* KRhTe2 (R-3m, No. 166): DFT (r2SCAN) calculated largest spacing between adjacent energy levels near the Fermi level 0.733 eV, calculated HOMO-LUMO energy gap ΔEHL 0.733 eV
* ordered GaTe0.25Se0.25S0.5, nanosheet: DFT (PBEsol) calculated largest spacing between adjacent energy levels near the Fermi level 1.507 eV, calculated HOMO-LUMO energy gap ΔEHL 1.507 eV